Calculated properties

Si(100)-(2×1):H with one H on each dimer atom, etch step I(g) → I (on its neighbour Si), with the surface's Si-Si (the named bond) parted, and Si-H formed (the first reaction of I• near the Si-Si dimer bond of (*Si)2(*SiH)SiI), 1.18 nm^2 surface supercell | rev-vdW-DF2//r²SCAN+rVV10 (remark: r2SCAN+rVV10 missed its lab check on barriers; a barrierless path may exist; another bond may react more easily; semilocal DFT tends to lower or remove radicals' barriers; the etchant has already bound at the start; the saddle covers only part of the step; the saddle may be that of another motion) | reverse barrier 0.27 eV
gaseous NbCl5(PMe3), name: pentachloro(trimethylphosphine)niobium | ωB97M-V//ωB97X-D3(BJ) (remark: not checked against measurements) | vertical ionization energy 9.59 eV | adiabatic ionization energy 8.76 eV | vertical electron affinity 2.64 eV | adiabatic electron affinity 3.04 eV | anion vertical detachment energy 3.28 eV
gaseous Pb(OH)4, name: tetrahydroxolead | binary-encounter-Bethe (BEB) theory on G0W0 levels//ωB97X-D3(BJ) (remark: not checked against measurements; too low, as an outer core shell is left out) | electron-impact ionization rate coefficient (Maxwellian electrons, kT = 2 eV) 1.4e-16 m³/s | electron-impact ionization rate coefficient (Maxwellian electrons, kT = 3 eV) 1.5e-15 m³/s | electron-impact ionization rate coefficient (Maxwellian electrons, kT = 5 eV) 1.2e-14 m³/s | electron-impact ionization rate coefficient (Maxwellian electrons, kT = 10 eV) 6.9e-14 m³/s
gaseous SF6, name: sulfur hexafluoride | binary-encounter-Bethe (BEB) theory on G0W0 levels//ωB97X-D3(BJ) (remark: not checked against measurements) | electron-impact ionization rate coefficient (Maxwellian electrons, kT = 2 eV) 9.9e-18 m³/s | electron-impact ionization rate coefficient (Maxwellian electrons, kT = 3 eV) 2.2e-16 m³/s | electron-impact ionization rate coefficient (Maxwellian electrons, kT = 5 eV) 3.3e-15 m³/s | electron-impact ionization rate coefficient (Maxwellian electrons, kT = 10 eV) 3.1e-14 m³/s